the reaction HCOOH* → HCO* + OH* on Ru(0001) precovered with 2.5 acac per nm², 1.59 nm² cell, acac: acetylacetonate by RPBE//rev-vdW-DF2 (remark: any barrier to entering the layer is left out; the top lies below the separated reactants or products) → E_TS relative to the gas-phase reactant 0.39 eV
reaction Ir(EtCp)(chd)* → Ir(chd)* + (EtCp)* on Ir(211) precovered with 5.5 H per nm², 1.82 nm² cell, chd: 1,3-cyclohexadiene by optB88-vdW//rev-vdW-DF2 (remark: the same calculation in rev-vdW-DF2 missed its lab check on clean surfaces' barriers) → E_TS relative to the gas-phase reactant -3.25 eV, TS energy shift, covered minus clean surface, gas-referenced 1.48 eV
CH3CH2I* decomposition to CH2CH2I* + H* over Rh(111) in the presence of coadsorbed ethylcyclopentadienyl (EtCp) at 1.9 nm⁻², 1.57 nm² cell by rev-vdW-DF2 (remark: this method missed its lab check on clean surfaces' barriers; the barrier may be too high, as the path starts above the reactants' lowest state; any barrier to entering the layer is left out; only an estimate, as no saddle converged; a reactant or product has no intact minimum; further bonds break past the saddle) → E_TS relative to the gas-phase reactant -0.14 eV
reaction Mo((CH3)3CN)2(N(CH3)2)2* → Mo(CH3C(CH2)(CH3)N)((CH3)3CN)(N(CH3)2)2* + H* on Mo(321) precovered with 3.0 N(CH3)2 per nm², 1.67 nm² cell by optB88-vdW//rev-vdW-DF2 (remark: the same calculation in rev-vdW-DF2 missed its lab check on clean surfaces' barriers; any barrier to entering the layer is left out) → E_TS relative to the gas-phase reactant -0.13 eV
reaction Ru(Me-amd)2(CO)2* → Ru(CH3NC(CH3)NCH2)(Me-amd)(CO)2* + H* on Al-terminated RuAl(100) precovered with 2.5 CH3 per nm², 1.61 nm² cell, Me-amd: N,N'-dimethylacetamidinate by rev-vdW-DF2 (remark: this method missed its lab check on clean surfaces' barriers; the barrier may be far too high, as the path may not begin at the reactant's lowest pose; any barrier to entering the layer is left out) → E_TS relative to the gas-phase reactant -1.15 eV